Calculated properties

formula & symmetry & functional & remark & magnetic moment per atom [μB/atom] \\
\hline
CrF8Sb & C222_1, orthorhombic & r2SCAN+U & - & 0.0 \\
O9Pr2Y4 & Cm, monoclinic & r²SCAN & 4f moments left out & 0.0 \\
AgGaI4 & Cmcm, orthorhombic & r²SCAN & - & 0.0 \\
K2Mo3S13 & Cm, monoclinic & r²SCAN & - & 0.0 \\
BrH6ISi2 & P2_1, monoclinic & r2SCAN+D4 & - & 0.0 \\
Cl6GdNa3 & P2_1/c, monoclinic & r2SCAN+rVV10 & the magnetic order is undecided & 0.7 \\
Zr3Ni3Zn3H2 & P-62m & r²SCAN & - & 0.0 \\
AsBeNa & Pnma, orthorhombic & HSEsol & - & 0.0 \\